We ran BEEF-vdW on Cu<sub>4</sub>LiI<sub>5</sub> in R-3m and found that its calculated E<sub>g</sub> is 0.22 eV. We ran DFT-LDA on wolframite-type gallium orthotantalate (remark: doubtful) and found that its harmonic average of the effective mass of holes over crystal directions is 1.978 m₀. We ran GGA-PBEsol on CuPbAsO4 in P-1 (+1.5% biaxial strain in the (001) plane, other dimensions held) and found that its lowest zone-centre optic mode frequency (negative when imaginary) is 45.08 cm^-1, its direction-averaged optical dielectric constant is 4.698 and its static refractive index n(0) averaged over directions is 2.168. When TaCuAg in P4/nmm is calculated with r²SCAN, the c-axis resistivity scaling figure of merit (ρ<sub>0λ</sub>) is 22.76 10⁻¹⁶ Ω m². When Hf<sub>3</sub>Mn<sub>2</sub>In in Cmmm is calculated with MACE-MPA-0 (machine-learned potential), the incompressibility is 98 GPa. We ran GGA-PBEsol on Ti<sub>3</sub>Ir<sub>2</sub>NiSi<sub>3</sub> in P-62m and found that its E<sub>f</sub> is -0.83 eV atom⁻¹. We ran PET-MAD-S 1.6 (machine-learned potential) on LuCuIn<sub>3</sub> in I4mm and found that its lowest zone-centre optic mode frequency (negative when imaginary) is 44.66 cm^-1. We ran GGA-PBEsol on NbCd<sub>2</sub> in P6/mmm and found that its near-Fermi-level density of states (DOS, window half-width ≈ 0.2 eV) is 1.134 states/eV per atom, its average v<sub>F</sub> is 2.259 10⁵ m/s, its Hill shear modulus is 47.36 GPa, its Young's modulus E in the Hill approximation is 125.5 GPa, its single-crystal elastic constant C11 is 181.7 GPa and its single-crystal elastic constant C12 is 93.04 GPa. When Ga<sub>3</sub>AlP<sub>2</sub>As<sub>2</sub> in Fmm2 (applied [010]–[001] shear of +1.8%) is calculated with WC, the E<sub>strained</sub> − E<sub>unstrained</sub> is 1.277 meV atom⁻¹ and the τ<sub>shear</sub> is 1.034 GPa. We ran r²SCAN on spinel trizirconium tetranitride and found that its lowest zone-centre optic mode frequency (negative when imaginary) is 77.95 cm^-1. We ran r²SCAN+D3(BJ)-ATM on NaLuSb<sub>2</sub>O<sub>6</sub> in R3 and found that its harmonic average of the effective mass of holes over crystal directions is 1.672 m₀. We ran r²SCAN on Ta8Si3Ge in P422 (remark: without LO-TO splitting) and found that its highest Γ-point phonon frequency is 433 cm^-1. We ran SCAN on TaW in Cmmm and found that its volume is 16.4 Å³/atom. We ran HSE on ZrSeTe in C2/m (ε_[100] = +0.8%, uniaxial) (remark: doubtful) and found that its calculated direct gap E<sub>g</sub>,dir is 0.436 eV. We ran GGA-PBEsol on ZrSiC<sub>2</sub> in P3m1 (remark: doubtful) and found that its direction-averaged optical dielectric constant is 14.85 and its static refractive index n(0) averaged over directions is 3.853. We ran r²SCAN on SrLaPSe in R3m and found that its cell parameter a is 4.363 Å, its c-axis lattice parameter is 21.53 Å, its volumetric mass density is 4.721 g/cc, its mean nearest-neighbor separation is 3.040 Å, its minimum first-shell coordination distance d<sub>min</sub> of Se is 3.147 Å and its largest Se–ligand distance in the first coordination shell is 3.168 Å.